Formula; Space group; System; Theory; Remark; Result
hexagonal AgY2; P-62m; under an applied pressure of 1 GPa; DFT (r2SCAN); -; density of states N(E) averaged over approximately E_F ± 0.2 eV 0.648 states/eV per atom
rhombohedral Al4Cu2Ti; R-3m; constrained to the TiPt2Al4 lattice; DFT (r2SCAN); -; density of states N(E) averaged over approximately E_F ± 0.2 eV 0.335 states/eV per atom
tetragonal CrB; I41/amd; at 10 GPa; MVS; -; density of states N(E) averaged over approximately E_F ± 0.2 eV 0.512 states/eV per atom
cubic InMnNb6; Pm-3; -; rMS-RPBEl; -; density of states N(E) averaged over approximately E_F ± 0.2 eV 0.650 states/eV per atom
WIrNi4; F-43m; -1.5% biaxial strain in the (001) plane; OFR2; -; density of states N(E) averaged over approximately E_F ± 0.2 eV 1.038 states/eV per atom
orthorhombic Ti3TeSe; Cmcm; -; OFR2; doubtful; density of states N(E) averaged over approximately E_F ± 0.2 eV 0.666 states/eV per atom
tetragonal Al3Mo2; I4/mmm; -; AM05; -; density of states N(E) averaged over approximately E_F ± 0.2 eV 0.516 states/eV per atom
CsCl-type LaSb; Pm-3m; -; DFT (LDA); -; "density of states N(E) averaged over approximately E_F ± 0.2 eV 0.825 states/eV per atom; mean Fermi velocity ⟨v_F⟩ 3.467 10⁵ m/s"